DFT results

When orthorhombic CsRbP3 (space group Fmmm) is calculated with r2SCAN+rVV10, the distance to the next valence band is 0.62 eV. We ran DFT (r2SCAN) on tetragonal LiCu2AsSe4 (space group I-42m) and found that its distance to the next valence band is 0.00 eV.